[r2SCAN] monoclinic HfO₂ (P2₁/c, No. 14), point defect Ir(Hf), M_tot = 1 μ_B at q = -4, M_tot = 0 μ_B at q = -5, metastable state at q = -4 (remark: it has rearranged away from the named sites; one charge is never the lowest (negative U)): mass-weighted displacement ΔQ between charge states -4 and -5 = 5.99 amu^½ Å, largest atom displacement on changing charge state, -4/-5 = 0.53 Å